Simulation summary

## Ti6C5N [C2/m]
r²SCAN results
average of the 6 shortest interatomic distances from the N site: 2.157 Å